DFT results

Q: What does RPBE//rev-vdW-DF2 give for *MoO2F → *MoO2 + *F on Mo(110) predosed with silicon to 16.9 atoms nm⁻² (simulation cell of 1.12 nm² in the surface plane) (remark: the barrier may be too high, as the path starts above the reactants' lowest state)?
A: The reverse activation barrier from the separately adsorbed products is 1.38 eV and the transition-state energy relative to that on the clean surface, both referenced to the gas phase is 1.65 eV.

Q: What does r2SCAN+rVV10//rev-vdW-DF2 give for the reaction H2* → 2 H* on Ru(0001) precovered with 1.9 dmbd per nm² (1.59 nm² cell, dmbd: 2,3-dimethylbutadiene) (remark: the same calculation in rev-vdW-DF2 missed its lab check on clean surfaces' barriers)?
A: The reverse activation barrier from the separately adsorbed products is 0.85 eV and the transition-state energy referenced to the vapour-phase reactant is -0.63 eV.

Task: estimate the RPBE//rev-vdW-DF2 result for the decomposition of adsorbed SiI4 to adsorbed SiI3 and adsorbed I on silicon-terminated tetragonal MoSi2(112) with 7.3 extra silicon atoms preadsorbed per square nanometer (simulation cell of 1.24 nm² in the surface plane) (remark: the surface itself rearranges; the layer rearranges into a lower form than its reference; the search may have missed a lower arrangement of the layer).
Answer: reverse activation barrier from the separately adsorbed products 1.75 eV

Task: estimate the RPBE//rev-vdW-DF2 result for the reaction Ti(C6H6)2* → Ti(C6H6)* + C6H6* on Si-terminated C54-TiSi2(111) precovered with 17.6 Si per nm² (simulation cell of 1.82 nm² in the surface plane) (remark: the surface itself rearranges; the layer rearranges into a lower form than its reference; an adsorbed state may be short-lived; the layer is metastable; DFT didn't follow the whole path).
Answer: reverse activation barrier from the separately adsorbed products 1.92 eV

Task: estimate the RPBE//rev-vdW-DF2 result for Si2H6* → 2 SiH3* on Cl-precovered Rh(111) (6.0 Cl/nm²) (simulation cell of 1.01 nm² in the surface plane) (remark: a bond is so stretched that an adsorbate may be little more than its pieces; an adsorbed state may be short-lived; the path may rise further; only an estimate, as no saddle converged; further bonds break past the saddle; the top lies below the separated reactants or products).
Answer: reverse activation barrier from the separately adsorbed products 2.24 eV

Task: estimate the RPBE//rev-vdW-DF2 result for the reaction AlH(CH3)2* → Al(CH3)2* + H* on Al-terminated θ-CuAl2(001) precovered with 6.8 CH3 per nm² (simulation cell of 1.46 nm² in the surface plane) (remark: the surface itself rearranges; the layer rearranges into a higher form than its reference, and a lower one may exist; the barrier may be too high, as the path starts above the reactants' lowest state).
Answer: reverse activation barrier from the separately adsorbed products 0.45 eV

Task: estimate the RPBE//rev-vdW-DF2 result for the dissociation of adsorbed Si2H6 to adsorbed SiH3SiH2 and H on Ir(111) with 3.1 preadsorbed acetylacetonate ligands per nm² (1.61 nm² cell, acac: acetylacetonate) (remark: the layer rearranges into a lower form than its reference; the layer rearranges into a higher form than its reference, and a lower one may exist; the layer has a lower arrangement that the search missed; the barrier may be too high, as the path starts above the reactants' lowest state; the search may have missed a lower arrangement of the layer; the saddle is mainly another motion than the bond's breaking).
Answer: reverse activation barrier from the separately adsorbed products 1.53 eV

Task: estimate the RPBE//rev-vdW-DF2 result for the decomposition of AlH(CH3)2* to AlH(CH3)* + CH3* on the (111) face of Al3Sc terminated by both aluminum and scandium and carrying 16.4 Al adatoms per square nanometer (simulation cell of 1.16 nm² in the surface plane) (remark: the surface itself rearranges; an adsorbed state may be short-lived; counts from the reactant's rearranged layer).
Answer: reverse activation barrier from the separately adsorbed products 0.59 eV

Task: estimate the RPBE//rev-vdW-DF2 result for the reaction Si3H8* → SiH3SiH2SiH2* + H* on Ni/Si-terminated NiSi(111) precovered with 2.6 Si per nm² (1.16 nm² cell).
Answer: reverse activation barrier from the separately adsorbed products 1.61 eV and transition-state energy referenced to the vapour-phase reactant 1.09 eV